Calculated properties

With DFT (r2SCAN), we obtain for Cu₂HgO₃ in C2/c, monoclinic an energy of formation of -0.6 eV per atom.

Calculations on Ag2ScSbO5 in I4/mmm with r2SCAN+rVV10 yield an energy of formation of -1.5 eV per atom.

With DFT (r2SCAN), we obtain for CaRuSiSe₅ in P2₁, monoclinic a density of 4.95 g/cm³, an energy above competing phases of 152 meV/atom and a cohesive energy of 4.03 eV/atom.

Calculations on YInN₂ in Fd-3m, cubic with DFT (r2SCAN) yield a volume of 14 Å³ per atom.

Calculations on Cu3SnO5 in Cm with r2SCAN+rVV10 yield a net moment of 0.0 μB per atom.

Calculations on FrFe2Cl7 in Cm with r2SCAN+U yield a largest atomic moment of 3.88 μB, a magnetisation of 0.00 T and a lead of parallel spins over the best other order of -24 meV per magnetic atom.

Calculations on ordered Mg₀.₅Zn₀.₅TcO₃ in R3, rhombohedral with DFT (r2SCAN) yield a shear modulus of 90 GPa and a Young's modulus of 235 GPa.

Calculations on Ca3Y2Sb4 in P21/c with DFT (r2SCAN) yield a volume of 30 Å³ per atom.

With r2SCAN+U+rVV10, we obtain for coulsonite (FeV₂O₄) a gain of the lowest order found, collinear or not, over the try's own of 5.4 meV per magnetic atom, a gain of a non-collinear order with the crystal held of 3.9 meV per magnetic atom, an angle between the nearest spins that lie on no one line of 114 °, a gain of a non-collinear order over the lowest collinear one of 5.4 meV per magnetic atom, a gain of a non-coplanar order over the lowest flat or collinear one of 0.0 meV per magnetic atom and a lead of the lowest order, collinear or not, over parallel spins of 51 meV per magnetic atom.

With DFT (r2SCAN), we obtain for ZrAuIn in F-43m a bulk modulus of 119 GPa.

Calculations on Cr₂Si in Pmmn, orthorhombic with DFT (r2SCAN) yield a largest atomic moment of 1.93 μB, a magnetisation of 0.00 T and a size of the spin polarisation at Fermi level of 0.00 %.

Calculations on AlNbMoO₇ in P2₁/c, monoclinic (without spin polarization) with r2SCAN+rVV10 yield a density of 5.06 g/cm³ and a cohesive energy of 6.29 eV/atom.